Computed values

formula	space group	theory	DOS within ~0.2 eV of EF [states/eV per atom]	Hill shear modulus [GPa]	E_Hill [GPa]	C11 [GPa]	C12 [GPa]	C13 [GPa]
Mo2W3C5	P-6m2, No. 187	GGA-PBEsol	0.178	286.8	692.3	715.1	225.7	182.0